D022 VAl3, Li substitutional on vanadium (Li_{V}), substitution level 1/9 | DFT (r2SCAN) | density of electronic states g(E) within roughly 0.4 eV on either side of the Fermi level: 0.257 states/eV per atom
tetragonal ThAsS in P4/nmm, neutral vacancy on the As sublattice (V_{As}), 24-atom supercell | hybrid DFT (HSE06) (remark: doubtful) | density of electronic states g(E) within roughly 0.4 eV on either side of the Fermi level: 0.311 states/eV per atom
monoclinic Zr3Ti4NiSi8 in Pm, neutral interstitial Ni (Ni_{i}), 32-atom supercell | HSE12s (remark: doubtful: the average over energy may be far from the value at the Fermi level itself, and can even change the other way) | density of electronic states g(E) within roughly 0.4 eV on either side of the Fermi level: 0.332 states/eV per atom
orthorhombic SrMg5In2 in Immm, neutral In antisite on the Mg site (In_{Mg}) (9-fold site), 24-atom supercell | r2SCAN+D3(BJ) | density of electronic states g(E) within roughly 0.4 eV on either side of the Fermi level: 0.340 states/eV per atom
rhombohedral MoAl5 in R-3c, Li substitutional on Mo (Li_{Mo}), substitution level 1/8 | DFT-LDA | density of electronic states g(E) within roughly 0.4 eV on either side of the Fermi level: 0.302 states/eV per atom
Ta2NbIn2S6 in C2, Te substituting for S, 1 in 18 | optPBE-vdW | density of electronic states g(E) within roughly 0.4 eV on either side of the Fermi level: 0.283 states/eV per atom
rhombohedral Hf2CN in R3m | r2SCAN+SOC | density of electronic states g(E) within roughly 0.4 eV on either side of the Fermi level: 0.310 states/eV per atom
orthorhombic MnCo10Ni in Pmm2 | DFT (PBEsol) (remark: doubtful) | density of electronic states g(E) within roughly 0.4 eV on either side of the Fermi level: 1.137 states/eV per atom | spin polarization P close to the Fermi level: -22.95 % | maximum local spin moment: 1.661 μB
cubic MoN in Pm-3m | r2SCAN+rVV10 | density of electronic states g(E) within roughly 0.4 eV on either side of the Fermi level: 0.334 states/eV per atom
monoclinic RuAgO4 in C2/c, Mn substitutional on Ru (Mn_{Ru}), substitution level 1/4 | hybrid DFT (HSE06) | density of electronic states g(E) within roughly 0.4 eV on either side of the Fermi level: 0.196 states/eV per atom
Ti5Ge3 in P63/mcm, Mn substituting for Ge, 1 in 12 | DFT (r2SCAN) | density of electronic states g(E) within roughly 0.4 eV on either side of the Fermi level: 0.749 states/eV per atom
hexagonal LaAg3Zn2 in P6/mmm, neutral vacancy on the La sublattice (V_{La}), 36-atom supercell | DFT-LDA | density of electronic states g(E) within roughly 0.4 eV on either side of the Fermi level: 0.522 states/eV per atom
tetragonal MnAl in P4/mmm, Zr substitutional on Mn (Zr_{Mn}), substitution level 1/16 | DFT (PBEsol) | density of electronic states g(E) within roughly 0.4 eV on either side of the Fermi level: 0.628 states/eV per atom | spin polarization P close to the Fermi level: -29.19 % | total spin magnetic moment of the cell: 33.92 μB | maximum local spin moment: 2.561 μB
trigonal RuCoCu2Al6 in P3m1 | r2SCAN+rVV10 | density of electronic states g(E) within roughly 0.4 eV on either side of the Fermi level: 0.374 states/eV per atom
Ta2CN in P-6m2, S substituting for C, 1 in 8 | HSEsol | density of electronic states g(E) within roughly 0.4 eV on either side of the Fermi level: 0.352 states/eV per atom
hexagonal CaPd12 in P6/mmm | hybrid DFT (HSE06) | density of electronic states g(E) within roughly 0.4 eV on either side of the Fermi level: 0.884 states/eV per atom
tetragonal PdCuZnAl in P4mm, Ga substitutional on Zn (Ga_{Zn}), substitution level 1/8 | r2SCAN+SOC | density of electronic states g(E) within roughly 0.4 eV on either side of the Fermi level: 0.264 states/eV per atom
rhombohedral Sr3CoZnO6 in R-3c, Ga substitutional on Zn (Ga_{Zn}), substitution level 1/4 | DFT (PBEsol) | density of electronic states g(E) within roughly 0.4 eV on either side of the Fermi level: 0.350 states/eV per atom | spin polarization P close to the Fermi level: -70.12 % | total spin magnetic moment of the cell: 3 μB | maximum local spin moment: 0.626 μB
tetragonal Ti2WGe2 in P4/mbm, neutral interstitial N atom (N_{i}), 30-atom supercell | rev-vdW-DF2 | density of electronic states g(E) within roughly 0.4 eV on either side of the Fermi level: 0.544 states/eV per atom
YC in C2/m, neutral Y vacancy (5-fold site), 24-atom cell | optB88-vdW | density of electronic states g(E) within roughly 0.4 eV on either side of the Fermi level: 0.537 states/eV per atom
IrAlO4 in P21/c | revTPSS | density of electronic states g(E) within roughly 0.4 eV on either side of the Fermi level: 0.356 states/eV per atom
monoclinic Ba5As2 in C2/c | hybrid DFT (HSE06) | density of electronic states g(E) within roughly 0.4 eV on either side of the Fermi level: 0.728 states/eV per atom
tetragonal Y2Pt3AlSi4 in P-4m2, Sc substitutional on Y (Sc_{Y}), substitution level 1/8 | HLE17 | density of electronic states g(E) within roughly 0.4 eV on either side of the Fermi level: 0.300 states/eV per atom
rhombohedral Y2Ir3Zn in R-3m | PBEsol+U | density of electronic states g(E) within roughly 0.4 eV on either side of the Fermi level: 0.742 states/eV per atom
orthorhombic Rh5CuAl6 in Immm | rev-vdW-DF2 | density of electronic states g(E) within roughly 0.4 eV on either side of the Fermi level: 0.345 states/eV per atom
hexagonal Ba2AgAuSb2 in P-6m2, Si substitutional on Sb (Si_{Sb}) (next to 3 Ag), substitution level 1/8 | hybrid DFT (HSE06) | density of electronic states g(E) within roughly 0.4 eV on either side of the Fermi level: 0.186 states/eV per atom
orthorhombic Lu2Pt in Pnma | HSEsol | density of electronic states g(E) within roughly 0.4 eV on either side of the Fermi level: 0.692 states/eV per atom
tetragonal Zn3Al in P4/mmm | DFT (PBEsol) | density of electronic states g(E) within roughly 0.4 eV on either side of the Fermi level: 0.311 states/eV per atom
tetragonal HfTiIr2Co2Zn2 in P-4m2, Mg substitutional on Ti (Mg_{Ti}), substitution level 1/4 | DFT (PBEsol) | density of electronic states g(E) within roughly 0.4 eV on either side of the Fermi level: 0.423 states/eV per atom
tetragonal Sc5Sn2Sb in I4/mcm, neutral vacancy on the Sc sublattice (V_{Sc}) (11-fold site), 32-atom supercell | BLYP (remark: doubtful: the average over energy may be far from the value at the Fermi level itself, and can even change the other way) | density of electronic states g(E) within roughly 0.4 eV on either side of the Fermi level: 1.149 states/eV per atom
trigonal Ti2MnTe6 in P-3m1, neutral Ti antisite on the Mn site (Ti_{Mn}), 36-atom supercell | rVV10 | density of electronic states g(E) within roughly 0.4 eV on either side of the Fermi level: 0.594 states/eV per atom | spin polarization P close to the Fermi level: 1.26 % | total spin magnetic moment of the cell: 8.801 μB | maximum local spin moment: 3.049 μB
orthorhombic Ni5ZnAl2 in Cmmm, neutral vacancy on the Zn sublattice (V_{Zn}), 32-atom supercell | r2SCAN+rVV10 | density of electronic states g(E) within roughly 0.4 eV on either side of the Fermi level: 0.588 states/eV per atom